Simulation summary

When trigonal diniobium carbide (space group P$\bar{3}$m1) is calculated with r²SCAN, the a-axis length is 3.132 angstrom, the unit-cell edge length c is 4.982 angstrom, the mass density is 7.761 g/cc, the average distance from each atom to its closest neighbor is 2.197 angstrom and the mean interatomic distance between niobium and its 3 nearest neighbouring atoms is 2.197 angstrom. Experiment gives it a = 3.128, c = 4.974 Å (Mo2C type, pseudohexagonal) and a density of 7.85 g/cm³ (Mo2C type, x-ray).

We ran r²SCAN on cubic Laves phase LaAl2 (space group Fd-3m) and found that its a-axis length is 8.125 angstrom, its mass density is 4.777 g/cc, its average distance from each atom to its closest neighbor is 3.038 angstrom and its mean interatomic distance between lanthanum and its 16 nearest neighbouring atoms is 3.406 angstrom. Experimentally, it has a = 8.145 Å (C15 Cu2Mg type) and a density of 4.74 g/cm³ (X-ray density).

We ran r²SCAN on Nb2MoRu4Ag (space group P4/mmm) and found that its a-axis length is 4.373 angstrom, its unit-cell edge length c is 6.418 angstrom, its mass density is 10.74 g/cc, its average distance from each atom to its closest neighbor is 2.693 angstrom and its mean interatomic distance between niobium and its 8 nearest neighbouring atoms is 2.712 angstrom.

When orthorhombic ordered In$_2$Se$_{0.5}$S$_{0.5}$ (space group Amm2) is calculated with r²SCAN, the a-axis length is 6.029 angstrom, the lattice constant b is 4.038 angstrom, the unit-cell edge length c is 12.73 angstrom, the mass density is 6.111 g/cc, the average distance from each atom to its closest neighbor is 2.824 angstrom and the mean interatomic distance between selenium and its 6 nearest neighbouring atoms is 2.912 angstrom.